Simulation summary

Task: estimate the r2SCAN meta-GGA result for Y3CBi (Cmmm).
Answer: ⟨q_Bader⟩(Y) 1.44 e, ⟨q_Bader⟩(C) -2.40 e and ⟨q_Bader⟩(Bi) -1.90 e

Task: estimate the r2SCAN+rVV10 result for Eu2SI2 (R-3m).
Answer: ⟨q_Bader⟩(Eu) 1.46 e, ⟨q_Bader⟩(S) -1.50 e and ⟨q_Bader⟩(I) -0.71 e

Q: What does r2SCAN+rVV10 give for Ca3BiP (P2/m)?
A: The ⟨q_Bader⟩(Ca) is 1.39 e, the ⟨q_Bader⟩(Bi) is -2.03 e and the ⟨q_Bader⟩(P) is -2.14 e.

Task: estimate the r2SCAN meta-GGA result for BaSr6Ca (C2/m).
Answer: ⟨q_Bader⟩(Ba) 0.36 e, ⟨q_Bader⟩(Sr) 0.13 e and ⟨q_Bader⟩(Ca) -1.14 e

Task: estimate the r2SCAN meta-GGA result for NiFe2Se4 (Cm).
Answer: ⟨q_Bader⟩(Ni) 0.64 e, ⟨q_Bader⟩(Fe) 1.05 e and ⟨q_Bader⟩(Se) -0.68 e

Q: What does r2SCAN meta-GGA give for SrSiO3 (P2_12_12_1)?
A: The ⟨q_Bader⟩(Sr) is 1.68 e, the ⟨q_Bader⟩(Si) is 3.30 e and the ⟨q_Bader⟩(O) is -1.66 e.

Task: estimate the r2SCAN+rVV10 result for Sn5SbSe4 (I4/m).
Answer: ⟨q_Bader⟩(Sn) 0.81 e, ⟨q_Bader⟩(Sb) -0.50 e and ⟨q_Bader⟩(Se) -0.89 e

Q: What does r2SCAN+rVV10 give for Ca6RhBi2 (P-62m)?
A: The ⟨q_Bader⟩(Ca) is 1.27 e, the ⟨q_Bader⟩(Rh) is -3.26 e and the ⟨q_Bader⟩(Bi) is -2.19 e.

Q: What does r2SCAN meta-GGA give for V2Ru3Ga (P4/mmm)?
A: The ⟨q_Bader⟩(V) is 1.17 e, the ⟨q_Bader⟩(Ru) is -0.92 e and the ⟨q_Bader⟩(Ga) is 0.44 e.

Task: estimate the r2SCAN meta-GGA result for Cu2Ag (I4/mmm).
Answer: ⟨q_Bader⟩(Cu) 0.02 e and ⟨q_Bader⟩(Ag) -0.03 e

Q: What does r2SCAN+rVV10 give for Rb3BAs2 (C2/c)?
A: The ⟨q_Bader⟩(Rb) is 0.76 e, the ⟨q_Bader⟩(B) is -0.29 e and the ⟨q_Bader⟩(As) is -1.00 e.

Q: What does r2SCAN meta-GGA give for Zr2N2S (P6_3/mmc)?
A: The ⟨q_Bader⟩(Zr) is 2.34 e, the ⟨q_Bader⟩(N) is -1.69 e and the ⟨q_Bader⟩(S) is -1.30 e.

Q: What does r2SCAN meta-GGA give for Sc3MnC3 (Cmcm)?
A: The ⟨q_Bader⟩(Sc) is 1.69 e, the ⟨q_Bader⟩(Mn) is 0.41 e and the ⟨q_Bader⟩(C) is -1.82 e.

Task: estimate the r2SCAN meta-GGA result for ZrTiCo11 (Imm2).
Answer: ⟨q_Bader⟩(Zr) 1.66 e, ⟨q_Bader⟩(Ti) 1.35 e and ⟨q_Bader⟩(Co) -0.27 e

Q: What does r2SCAN meta-GGA give for Ta2CoP (P21/m)?
A: The ⟨q_Bader⟩(Ta) is 1.24 e, the ⟨q_Bader⟩(Co) is -1.03 e and the ⟨q_Bader⟩(P) is -1.45 e.

Q: What does r2SCAN meta-GGA give for KSr2IO6 (P2_1/c)?
A: The ⟨q_Bader⟩(K) is 0.84 e, the ⟨q_Bader⟩(Sr) is 1.65 e, the ⟨q_Bader⟩(I) is 3.63 e and the ⟨q_Bader⟩(O) is -1.30 e.

Q: What does r2SCAN meta-GGA give for Ni2Rh2GeSi (Pmc21)?
A: The ⟨q_Bader⟩(Ni) is -0.16 e, the ⟨q_Bader⟩(Rh) is -0.36 e, the ⟨q_Bader⟩(Ge) is 0.29 e and the ⟨q_Bader⟩(Si) is 0.75 e.

Task: estimate the r2SCAN meta-GGA result for CsNaAgF6 (C2).
Answer: ⟨q_Bader⟩(Cs) 0.96 e, ⟨q_Bader⟩(Na) 0.91 e, ⟨q_Bader⟩(Ag) 1.78 e and ⟨q_Bader⟩(F) -0.61 e

Q: What does r2SCAN meta-GGA give for KCdPO4 (Cmcm)?
A: The ⟨q_Bader⟩(K) is 0.85 e, the ⟨q_Bader⟩(Cd) is 1.42 e, the ⟨q_Bader⟩(P) is 3.85 e and the ⟨q_Bader⟩(O) is -1.53 e.

Task: estimate the r2SCAN meta-GGA result for HfNb3S6 (P6322).
Answer: ⟨q_Bader⟩(Hf) 2.01 e, ⟨q_Bader⟩(Nb) 1.48 e and ⟨q_Bader⟩(S) -1.08 e

Task: estimate the r2SCAN+rVV10 result for Ba2CdO2Br2 (C2/m).
Answer: ⟨q_Bader⟩(Ba) 1.54 e, ⟨q_Bader⟩(Cd) 1.09 e, ⟨q_Bader⟩(O) -1.31 e and ⟨q_Bader⟩(Br) -0.78 e

Q: What does r2SCAN meta-GGA give for MgMn2Pd3 (P2/m)?
A: The ⟨q_Bader⟩(Mg) is 1.58 e, the ⟨q_Bader⟩(Mn) is 0.77 e and the ⟨q_Bader⟩(Pd) is -1.04 e.

Task: estimate the r2SCAN meta-GGA result for BaSrIn2 (Fm-3m).
Answer: ⟨q_Bader⟩(Ba) 1.08 e, ⟨q_Bader⟩(Sr) 1.30 e and ⟨q_Bader⟩(In) -1.19 e

Task: estimate the r2SCAN meta-GGA result for La4In2S (C2/m).
Answer: ⟨q_Bader⟩(La) 1.17 e, ⟨q_Bader⟩(In) -1.55 e and ⟨q_Bader⟩(S) -1.58 e